Computed values

Formula & Space group & Theory & Theoretical energy gap [eV] \\
\hline
HfSi$_{3}$O$_{8}$ & R3m, No. 160 & mBJ & 7.88 \\